DFT results

The reaction Mg-O-H* + AlMe3 → Mg-O-AlMe2* + CH4 (next cycle's ligand exchange; following O-H* + MgCp2 → O-Mg(C5H5)* + CpH and then O-Mg(C5H5)* + H2O → O-Mg(OH)* + CpH; the grafted Mg is bonded to two O and one OH of the surface) on α-cristobalite SiO2(101) slab with 4.9 single Si–OH groups per square nanometer of surface (periodic cell with a 1.63 nm² cross section) was studied in HSE06-D3(BJ)//r2SCAN+rVV10 (remark: the reference surface relaxed to a lower form; the starting fragment isn't quite the equation's; the surface rearranged as it relaxed), where its lowest unoccupied level of the slab (after the step, with any gaseous product gone, relative to vacuum) equals -1.38 eV.

Within HSE06-D3(BJ)//r2SCAN+rVV10, the etch step (*Ge)GeCl3 + HF(g) + H2O(g) → *GeH + GeCl3F(g) + H2O(g) (HF breaking the last Ge-Ge back bond, with H2O as the proton's relay) on Ge(111), with one H on each top Ge atom (1.25 nm² cell) (remark: its k-points omit Γ, so the gap may be too wide) is found to have a lowest unoccupied level of the slab (after the step, with any gaseous product gone, relative to vacuum) of -3.04 eV.